Computed values

According to r2SCAN with HSE06 band edges, Mg on Nd's site in NaNdTiO4 in P4/nmm (in the growth that favours it most) (remark: further charges may be stable; The perfect crystal gains by a distortion that a defect or a carrier set off in another calculation, so it is probably unstable at 0 K, and these numbers are for the undistorted form) has an E_form (EF at midgap) of 1.75 eV.

According to r2SCAN+rVV10 with HSE06 band edges, the point defect v_Mg in AgMg2GaTe4 in I-42m, tetragonal (optimal growth conditions for forming the defect) (remark: further charges may be stable) has an E_form (EF at midgap) of 0.92 eV.

At the r2SCAN with HSE06 band edges level, the point defect O_P in Zn2Sn2AsP3 in C2, monoclinic (Wyckoff site 2b, x = 0, y = 0.78, z = 0.5, growth conditions minimizing the defect formation energy) (remark: further charges may be stable) shows an E_form (EF at midgap) of 2.05 eV.

According to r2SCAN+rVV10 with HSE06 band edges, Pm on Sb's site in ScSbSe3 in R3m (in the growth that favours it most) (remark: further charges may be stable) has an E_form (EF at midgap) of 0.36 eV.